First-principles data

According to RPBE on rescaled r2SCAN geometries, P trapped at a vacancy of Al in NbAl3 (space group I4/mmm) (the lowest of the inequivalent Al sites, P next to 8 Al and 4 Nb, including the vacancy's formation, P taken from PH3 with release of H2, removed Al referred to the pure element) (remark: not checked against measurements) has a solution energy E_sol excluding zero-point energy of 0.91 eV and a solution energy E_sol with r²SCAN ZPE of 0.72 eV.
At the r2SCAN meta-GGA level, a Ga atom (bonded to 4 O; to 5 O without the defect; 2.05 Å from the defect) at an O vacancy (charge +2; the missing O was bonded to 2 Ga and 1 Zn; nearest metals Ga at 2.0 Å, Ga at 2.3 Å, Ga at 2.6 Å, Zn at 2.7 Å and In at 3.4 Å) in amorphous In-Ga-Zn-O (In:Ga:Zn = 1:4:1) (remark: such values missed their lab check; a learned potential made the glass; includes a lasting rearrangement of the glass) shows a C_Q (e²qQ/h) of ⁷¹Ga of 25.1 MHz and a η (EFG) of 0.21.
According to DFT (PBEsol), perovskite (BaZrO3)_8 containing 1 Ba-site Na and 1 O-site F (lowest-energy ordering among those sampled, stress-free, SG Amm2, pseudocubic lattice parameters ordered a ≤ b ≤ c) (remark: not checked against measurements; the cell is polar, so this may be a frozen ferroelectric's response; its symmetry isn't settled; includes local shifts around the defects) has an ionic polarization calculated from formal charges of 1.3 μC cm⁻².
At the RPBE on r2SCAN geometries level, vacancy-mediated migration of Cd in hexagonal Ti2AlN (space group P6_3/mmc) (substitutional on the Al site, paired with V_Al) (remark: the same calculation in r2SCAN missed its lab check) shows an Ea for diffusion at constant cv of 0.64 eV.
According to PBEsol (partly with r2SCAN force constants) + T-matrix, the point defect La_Ga in hexagonal GaN (defect charge +1, spin magnetic moment 1 μB) (remark: not checked against measurements; the defect's scattering is probably a little low; a charged defect's resonance can depend on the cell's size; leaves out scattering by the defect's spin or reorientation; rough, as its electronic state depends on the k-points; sensitive to a small gap between the defect's levels) has a lowest-lying phonon scattering resonance frequency, phase-shift derived, sharp or broad of 1.7 THz.
According to rev-vdW-DF2, an ordered monolayer of the sulfonic acid C8H18O3S (R-SO3H → RSO3* + ½ H2, R = octyl) on bare Ir(111) substrate (molecular coverage 5.24 nm⁻², 1 per periodic cell) (remark: this kind of calculation missed its lab check; such changes were mostly too negative) has a work function shift relative to the uncoated surface of -3.57 eV.
According to HSE06 on r2SCAN geometries, an H atom (neighbours In at 1.79 Å (which has 5 O), Zn at 1.96 Å (3 O); nearest O at 2.50 and 2.74 Å) at an O vacancy holding one H (charge 0; as H on metal; the missing O was bonded to 2 In and 1 Ga; nearest metals Ga at 1.9 Å, In at 2.3 Å, Zn at 2.7 Å, In at 2.7 Å and In at 3.6 Å) in a-InGaZnO4 model prepared by cooling at 270 K/ps (remark: not checked against measurements; a learned potential made the glass; it may ionize in a larger cell; this form is never the stable one in HSE06) has a ¹H isotropic hyperfine parameter a of 43.6 MHz, an A_min(¹H) (hyperfine principal value of smallest magnitude) of 39.4 MHz, a middle eigenvalue of the ¹H hyperfine matrix (ordered by magnitude) of 40.0 MHz and a ¹H hyperfine interaction along the principal axis of strongest coupling of 51.3 MHz.
At the HSE06 + transition-state theory with r2SCAN prefactors level, H_O (one H on an O site) in amorphous In-Hf-Zn oxide with In:Hf:Zn = 3:1:2 (site-averaged) (remark: a learned potential made the glass; not checked against measurements) shows an order of magnitude (log10) of the per-second rate of the lowest-barrier H hop among the metals at 100 °C, charge state +1 of -2.8, an order of magnitude (log10) of the per-second rate of the lowest-barrier H hop among the metals at 250 °C, charge state +1 of 1.8 and an order of magnitude (log10) of the per-second rate of the lowest-barrier H hop among the metals at 400 °C, charge state +1 of 4.3.